| crystal | space group | system | theory | result |
|---|---|---|---|---|
| Ta2C | Cmce | - | r²SCAN | net moment 0.00 μB per atom |
| Be4ThN4 | I422 | - | r²SCAN | volume 11.2 Å³ per atom |
| Mg3TeSe2 | P-3m1 | (01-12) slab | r²SCAN | surface energy 0.31 J/m² |
| NaTi2W2N5 | R-3m | - | r²SCAN | net moment 0.00 μB per atom |
| CuCd2InS4 | I-42m | - | r²SCAN | net moment 0.00 μB per atom |
| HgAlPSe | Pca21 | - | r2SCAN+rVV10 | calculated band gap 1.65 eV |
| Cs7Ca2H11 | C2/m | - | an estimate of Ce³⁺'s light (r2SCAN+U ΔSCF and a learned potential's force constants) | estimated Stokes shift of Ce³⁺ 0.36 eV; estimated width of each of Ce³⁺'s two emission bands at 300 K 334 meV |
| BaSrW2O8 | I-4 | - | DD-r2SCANH with spin-orbit coupling | calculated band gap 7.63 eV |